Computed values

| Crystal | Symmetry | System | Theory | Volume [Å^3/atom] |
|---|---|---|---|---|
| GeSi2N4 | Imma | - | PBE | 9.0 |
| rock-salt LuBi | Fm-3m | - | WC | 28.9 |
| alpha-ZrNI | - | - | MACE-MPA-0+D3(BJ) (machine-learned potential) | 23.8 |
| LaNi2Si2 | I4/mmm | at 3 GPa | MACE-MPA-0 (machine-learned potential) | 16.1 |